First-principles data

F-decorated Σ17 [001](530) symmetric tilt GB of bcc-Mo, interstitial solute, areal density 1.15 nm⁻² | LAK + Landauer transport (remark: the same calculation in r2SCAN missed its lab check on pure metals' clean boundaries; may not be converged) | RA_doped − RA_clean 0.066 fΩ m² | area-normalized resistance 1.00 fΩ m² | mean reflection coefficient for electrons 53.7 % | conductance per area from the Landauer formula 0.5353 ×10¹⁵ S/m²